DFT results

Calculations on La3N2S (P-3m1) with PBEsol+D3(BJ) yield a mean atomic volume of 19.5 Å3/atom.
With HSE03, we obtain for SnGe2C (R3m) an electronic DOS in a window of about ±0.4 eV centered on the Fermi energy of 0.041 states/eV per atom.
Calculations on ordered BaPdSi0.5Ge2.5 (Amm2) (shear strain of +1.2% between the [010] and [100] directions) with DFT-PBEsol yield a minimum optical phonon frequency ω_min at the Γ point (imaginary modes negative) of 83.19 cm-1.
Calculations on BeMg3S2Te2 (R3m) with optB86b-vdW yield an effective mass of electrons of 0.25 m0.
Calculations on Ga4P2AsSb (P-42m) with DFT-PBEsol yield an arithmetic mean of the Voigt and Reuss shear moduli of 43.05 GPa, a Young's modulus (Voigt–Reuss–Hill average) of 107.3 GPa, a C11 of 111.9 GPa, a C12 of 50.39 GPa and a C13 of 49.98 GPa.
With DFT-PBEsol, we obtain for CsK2OCl (P4/mbm) a mean atomic volume of 29.1 Å3/atom.
With DFT-r2SCAN, we obtain for HgTa2O6 (Imm2) a calculated direct gap Eg,dir of 2.210 eV.
Calculations on TiSi3C4 (Amm2) (ε_biax = +2% in the (001) plane, all other strains zero) with DFT-PBEsol yield an E_strain of 12.13 meV atom⁻¹ and a mean in-plane normal stress in the tension-positive convention of 8.588 GPa.
Calculations on CMo2 (P-3m1) (under biaxial strain of +0.75% in the (10-10) plane) with DFT-HSE06 yield a mean atomic volume of 12.4 Å3/atom.
With DFT-r2SCAN, we obtain for Hf3Mo2WN6 (R32) a theoretical density of 10.93 g cm⁻³, a mean nearest-neighbor separation of 2.076 Å, an a of 6.284 Å, a unit-cell edge length c of 13.26 Å, an average bond length from W to its 5 closest atoms of 2.083 Å and an average bond length from Mo to its 5 closest atoms of 2.171 Å.
With r²SCAN+D4, we obtain for AgNCO (Cmcm) a mean atomic volume of 14.8 Å3/atom.
Calculations on Ti2HfCN2 (I4/mmm) with optB88-vdW yield a mean atomic volume of 10.6 Å3/atom.